First-principles data

## hexagonal MgSb5 (P6_3/mcm)
r²SCAN+rVV10 results
volume: 28.2 Å³ per atom

## MnV2F6 (P42/mnm)
r²SCAN+U results
volume: 12.7 Å³ per atom

## orthorhombic Rh4AsTe3 (Pmm2)
r2SCAN results
volume: 19.0 Å³ per atom

## tetragonal Hf3S5 (I4_1/a)
r²SCAN+rVV10 results
volume: 20.5 Å³ per atom

## triclinic Bi2PdHfSe6 (P1)
r²SCAN+rVV10 results
volume: 26.7 Å³ per atom

## monoclinic WRuIr2Pt (P2_1/m)
r2SCAN results
volume: 14.5 Å³ per atom

## orthorhombic In2SiSe5 (Cmc2_1)
r²SCAN+rVV10 results
volume: 27.6 Å³ per atom

## monoclinic CoMn2O5 (P2_1)
r²SCAN+U results
volume: 10.3 Å³ per atom

## tetragonal Mn2IrPt (P4/mmm)
r2SCAN results
volume: 14.2 Å³ per atom

## cubic Pt3Sb (Pm-3m)
r2SCAN results
volume: 16.7 Å³ per atom

## monoclinic CuCoAuSe3 (C2/m)
r²SCAN+rVV10 results
volume: 20.0 Å³ per atom

## hexagonal La3NbS5 (P6_3/m)
r²SCAN+rVV10 results
volume: 25.6 Å³ per atom